Compound  Space group  System  Theory  Remark  Isotropic HFCC of titanium-47 [MHz]
rutile (titanium dioxide)  -  Mg_Ti-V_O, charge -1, spin 1/2, about C1 symmetry, nucleus: Ti with 6 O at 1.88 to 2.02 Å, 2.93 Å from the atom with the most spin  HSE06  hardly checked against measurements for such a metal; much of the isotropic part may be the PAW potential's error; the orbital term is left out, and may be large  -0.29
HfO2  Pca21  Ti on Hf's site next to interstitial H, charge +2, spin 1/2, about C1 symmetry, nucleus: Ti with 7 O at 1.89 to 2.43 Å and 1 H at 2.33 Å, part of the defect, 2.07 Å from the atom with the most spin  PBEsol on HSE06 geometries  transition-metal guests' couplings missed their lab check; much of the isotropic part may be the PAW potential's error; the electron may be partly the host's own; the orbital term is left out, and may be large  3.49